Simulation summary

Task: estimate the r²SCAN+rVV10 result for the etch step *Y + *OH + HF(g) + H2O(g) → *Y-F + H2O(g) + H2O(g) (HF turning OH into H2O, with H2O as the proton's relay) on hydroxylated bixbyite Y2O3(111), with 3.1 bridging OH per nm² (1.94 nm² cell).
Answer: Bader charge of the reacting F atom at the transition state -0.80 e

Q: What does r²SCAN+rVV10 give for the ligand transfer F* + Si(CH3)3(OCH3) → OCH3* + SiF(CH3)3, which hands OCH3 to a top Si atom (originally bonded to 3 O and 1 F) on α-cristobalite SiO2(101) with 4.9 F atoms per nm² (1.63 nm² supercell)?
A: The Bader charge of the reacting F atom at the transition state is -0.89 e and the Bader charge of the reacting O atom at the transition state is -1.43 e.